MnSi₂ (Fddd, #70)
functional: r²SCAN
modulus of elasticity in shear: 123 GPa
elastic modulus (E): 298 GPa

K2BiSbTe4 (R-3m)
functional: r2SCAN+rVV10
bulk modulus K: 30 GPa

GaLa₄N₅ (Cmc2₁, #36)
functional: r2SCAN+rVV10
V/N: 17 Å³/atom

Al₉Ac₂ (Cmcm, #63)
functional: r²SCAN
heat of formation: -0.3 eV per atom

Lu3Sc2N4 (R-3m), no spin
functional: r²SCAN
V/N: 14 Å³/atom

IrPt3Ge4 (P21/m), (10-3) surface
functional: r²SCAN
work function Φ: 5.0 eV

Na₂SO₄(001) slab (Fddd, #70)
functional: r²SCAN
remark: about 2.1 eV less on a face of like energy
ionization potential (semilocal DFT): 7.49 eV
χ (semilocal DFT): 1.52 eV

WVNa₅Se₈ (C2, #5)
functional: r2SCAN+rVV10
V/N: 27 Å³/atom